DFT results

| crystal | symmetry | method | mean intraband plasma frequency [eV] |
|---|---|---|---|
| PdTl$_{2}$ | I4/mcm, #140 | r²SCAN, from the Fermi surface | 5.10 |
| MnRhAs | P-62m | r²SCAN, from the Fermi surface | 2.46 |
| HfRbSe₂ | R3̄m | r²SCAN+rVV10, from the Fermi surface | 3.72 |
| FeRu$_{3}$ | P6$_{3}$/mmc, #194 | r²SCAN, from the Fermi surface | 5.42 |
| Y$_{3}$Ge$_{3}$Br$_{2}$ | C2/m, #12 | r²SCAN+rVV10, from the Fermi surface | 2.01 |
| Li$_{7}$Pb$_{5}$ | P4/mmm, #123 | r²SCAN, from the Fermi surface | 6.96 |
| ZrCo$_{3}$B$_{2}$ | P6/mmm, #191 | r²SCAN, from the Fermi surface | 4.59 |
| Sc$_{2}$BC$_{2}$ | I4/mmm, #139 | r²SCAN+rVV10, from the Fermi surface | 3.94 |
| BaPd$_{2}$BiSb | P4/nmm, #129 | r²SCAN, from the Fermi surface | 3.86 |
| Zr$_{2}$BCl$_{2}$ | P$\bar{3}$m1, #164 | r²SCAN+rVV10, from the Fermi surface | 3.80 |
| SrPd$_{2}$Bi$_{2}$ | P4/nmm, #129 | r²SCAN+rVV10, from the Fermi surface | 3.98 |
| Li$_{3}$Pt$_{2}$BC | P$\bar{6}$m2, #187 | r²SCAN+rVV10, from the Fermi surface | 6.01 |